Hf2ZrS3Se3, 2D slab, +2% uniaxial strain along the shortest lattice vector, other dimensions fixed by GGA-PBEsol → mean nearest-neighbour distance 2.569 Å, distance between the outermost atomic planes 3.162 Å, shortest Hf nearest-neighbour distance 2.509 Å, maximum distance from Hf to its first-shell neighbors 2.667 Å
zinc telluride (F-43m), +1.5% equibiaxial strain in (001) by GGA-PBE (remark: doubtful) → ε_∞ (isotropic average) 9.352; vs measured: unstrained ZnTe (zincblende, F-43m): electronic permittivity 7.3
ordered CuS0.5Se0.5 (P3m1), under 20 GPa by GGA-PBE → mean atomic volume 15.6 Å3/atom
Ga6PNAs4 (Pmm2) by PET-OMat-S (machine-learned potential) → modulus of rigidity (Hill average) 42.90 GPa, Hill-averaged Young's modulus 106.7 GPa, ν_VRH 0.243, theoretical Vickers hardness (H_v, empirical model) 6.478 GPa, polycrystalline P-wave velocity 5.003 km s⁻¹, S-wave velocity of the polycrystalline material 2.914 km s⁻¹
VTi3Si4 (Pm) by PET-MAD-S 1.6 (machine-learned potential) (remark: without LO-TO splitting) → top zone-centre optical mode 465 1/cm
TlRbSn2I6 (P4/mmm) by GGA-PBE → calculated density 4.376 g/cm³, mean nearest-neighbour distance 3.372 Å, cell length a 6.252 Å, cell parameter along the c axis 12.51 Å, Tl-site bond length averaged over the 12 nearest neighbours 4.361 Å
molybdenum dioxide, 2D slab, under an in-plane biaxial strain of +2% by GGA-PBEsol → calculated bandgap energy 0.56 eV
HfZrCN (P21/m) by GGA-PBE (remark: doubtful: it includes the strain energy of another functional's geometry) → ΔE_f -1.52 eV atom⁻¹
Ag2TaNbO6 (R3), +1.5% biaxial strain in the (0001) plane by GGA-PBE → elastic strain energy 3.918 meV per atom, average in-plane stress (σ_xx + σ_yy)/2 (tensile > 0) 3.222 GPa
HInO2 (Pmn2_1), -3.6% biaxial strain in (001), no Poisson relaxation by r2SCAN+D4 → conduction-band effective mass 0.28 m_e
RuFe5Pt2 (Cmmm), strained +2.25% in shear between [100] and [010] by LDA → average DOS within approximately ±0.2 eV of the Fermi level 1.458 states/eV per atom, spin polarisation of the electronic states near the Fermi level -0.93 %, maximum local spin moment 2.651 μB
HfCoNiSi2 (Cmme) by GGA-PBEsol → ΔE_f -0.83 eV atom⁻¹
AgAuO (P4/mmm), at 2.5 GPa by r²SCAN → average DOS within approximately ±0.2 eV of the Fermi level 0.220 states/eV per atom, average Fermi velocity 7.673 10⁵ m/s
BaSrO2 (R-3m), -3% biaxial strain in the (0001) plane by GGA-PBE (remark: doubtful) → harmonic mean of the directional hole effective masses 1.042 m_e
ordered In0.75Sc0.25N (P3m1) by r²SCAN → conduction-band effective mass 0.14 m_e
cubic CsGeCl3 (Pm-3m) by r2SCAN+D3(BJ) → calculated E_g (direct) 1.206 eV
Mg14AgSb (P-6m2), +2% uniaxial strain along [0001] by TPSS → average DOS within approximately ±0.4 eV of the Fermi level 0.385 states/eV per atom
nickel ditelluride (Pa-3) by GGA-PBE (remark: doubtful: it includes the strain energy of another functional's geometry) → ΔE_f -0.16 eV atom⁻¹; vs measured: NiTe2 (P-3m1): formation enthalpy -21 kcal/mol, or -0.304 eV/atom (298 K)
Fe23B3C3 (R3m) by GGA-PBE → maximum local spin moment 2.750 μB
VFeSb (F-43m) by PBE+U → compression modulus 155 GPa
Cs2Ge2Cl3Br3 (P-4m2), under 1.5 GPa by GGA-PBE → cell length a 5.394 Å, cell parameter along the c axis 10.76 Å, calculated density 4.017 g/cm³, mean nearest-neighbour distance 2.895 Å, shortest Cs nearest-neighbour distance 3.753 Å, maximum distance from Cs to its first-shell neighbors 3.865 Å
CuCo3PtNi3 (P-4m2) by MACE-MPA-0 (machine-learned potential) → lowest zone-center optical phonon frequency (negative if imaginary) 117.6 1/cm
GeSi5N8 (Pm) by GFN1-xTB (tight binding) (remark: without LO-TO splitting) → top zone-centre optical mode 858 1/cm
MoC (P63/mmc) by r²SCAN → average DOS within approximately ±0.2 eV of the Fermi level 0.368 states/eV per atom, average Fermi velocity 3.775 10⁵ m/s